Simulation summary

We ran GGA-PBEsol on Cr4FeIr4 in Imm2 (remark: doubtful: the cell and its end members may not have kept one structure) and found that its ΔE$_{mix}$ vs. I4/mmm Fe$_{5}$Ir$_{4}$ and I4/mmm Cr$_{5}$Ir$_{4}$ is -18.26 meV atom⁻¹.
When Cr$_{3}$Fe$_{2}$Ir$_{4}$ in Immm is calculated with MACE-MPA-0 (machine-learned potential) (remark: not the ground state; doubtful: the cell and its end members may not have kept one structure), the ΔE$_{mix}$ vs. I4/mmm Fe$_{5}$Ir$_{4}$ and I4/mmm Cr$_{5}$Ir$_{4}$ is -45.33 meV atom⁻¹.